First-principles data

Formula, Symmetry, Theory, Heat of formation [eV/atom]
Hg2Ga2Br7, Cm, r²SCAN+rVV10, -0.7